First-principles data

Formula	Symmetry	Theory	Crystal density [g/cm³]	Nearest-neighbor distance averaged over all atoms [Å]	Cell parameter a [Å]	Lattice parameter c [Å]	⟨d$_{NN}$⟩ (Sb site, 4-fold coordination) [Å]
Ga$_{3}$N$_{2}$Sb	P3m1	PBEsol	6.313	2.170	3.166	21.75	3.077